Simulation summary

copper zinc sulfide CuZnS4 in P2_1/c, (001) surface, 5.9 Å film by GGA-PBE -> E_vac − EF 5.35 eV
tellurium (Te) in P3_121, (0001) surface, 8.0 Å film by HSEsol -> E_vac − EF 4.93 eV [experiment: Te (hexagonal, P3121): work function = 4.95 eV]
MnFeNi2 intermetallic in I-4m2, (100) surface, 7.0 Å film by LDA (remark: not the ground state; doubtful) -> E_vac − EF 4.90 eV
niobium tungsten molybdenum sulfide NbWMoS6 in Cm, 2D form, 2 layers by vdW-DF-C09 -> E_vac − EF 6.03 eV
MoRe intermetallic in R-3m, (10-10) surface, 4.0 Å film by GGA-PBE -> E_vac − EF 4.25 eV
nickel monoxide (NiO) in Fm-3m, (001) surface, 8.4 Å film by GGA-PBE (remark: not the ground state) -> E_vac − EF 4.40 eV [experiment: NiO (Fm-3m): work function = 4.87 eV (Richardson constant A = 9.1e-2 A/cm2/K2, thermionic emission)]
NiSi2 in Fm-3m, (111) surface, 9.3 Å film by GGA-PBE -> E_vac − EF 4.55 eV [experiment: NiSi2 (Fm-3m): work function = 5.03 eV]
SbScSnTe4, neutral tin antisite on the antimony site in a sheet, 28-atom cell by LAK (remark: doubtful) -> E_vac − EF 4.28 eV
NiCu2 in C2/m, (110) surface, 7.4 Å film by GGA-PBE -> E_vac − EF 4.51 eV
BiSbSnTe4, tellurium-site iodine (next to 3 Bi and 3 Sn) in a sheet, 1 in 16 by GGA-PBE -> E_vac − EF 4.11 eV
fcc strontium(001), 9.0 Å film by HSE06 -> E_vac − EF 2.65 eV [experiment: Sr (fcc, Fm-3m): work function = 2.59 eV]
molybdenum diarsenide (MoAs2) in C2/m, (100) surface, 11.9 Å film by GGA-PBEsol -> E_vac − EF 4.55 eV
CuAl3 intermetallic in C2/m, (010) surface, 5.6 Å film by r²SCAN -> E_vac − EF 4.47 eV
zirconium tantalum nitride ZrTaN2 in P-3m1, (10-10) surface, 10.4 Å film by GGA-PBE -> E_vac − EF 4.00 eV
NaCl-type scandium monocarbide(001), 9.3 Å film by BLYP -> E_vac − EF 3.52 eV
ordered WSe0.5Te1.5 in Pm, 2D form, 3 layers by r²SCAN (remark: doubtful) -> E_vac − EF 4.52 eV
gallium scandium oxide GaScO3 in P3m1, 2D form, 4 layers by HSE06 (remark: doubtful: the k-mesh, or the interpolation on it, may be too coarse) -> E_vac − EF 4.53 eV
Ni3Ga in Pm-3m, (111) surface, 8.1 Å film by PBE+D2 -> E_vac − EF 4.80 eV
cobalt antimonide Co2Sb in P4/nmm, (100) surface, 3.7 Å film by GGA-PBEsol -> E_vac − EF 4.45 eV
Zr2Ir intermetallic in I4/mcm, (101) surface, 8.5 Å film by r²SCAN -> E_vac − EF 3.73 eV
As3Bi2Br3In2, neutral bromine vacancy (site 3 of 3) in a sheet, 20-atom cell by r²SCAN (remark: doubtful) -> E_vac − EF 4.61 eV
SnSi3CGe3 in Cm, (010) surface, 9.5 Å film by GGA-PBE -> E_vac − EF 4.54 eV
ordered PbS0.5Se0.5(11-20) in R-3m, 6.4 Å film by GGA-PBE (remark: doubtful: the cell's symmetry or starting geometry may have kept it from a lower structure) -> E_vac − EF 4.31 eV
tantalum nickel boride TaNiB2 in Pnma, (001) surface, 4.1 Å film by GGA-PBEsol -> E_vac − EF 4.96 eV